Compound  Symmetry  Theory  Remark  Result
InAl2As3  I-4m2  r2SCAN+rVV10  -  density ρ 4.47 g/cc; energy relative to the most stable decomposition products 13 meV atom⁻¹; atomization energy per atom 3.73 eV per atom
Ni5Pt3O12  P1  r2SCAN meta-GGA  the magnetic order is undecided  net spin moment 0.20 μB per atom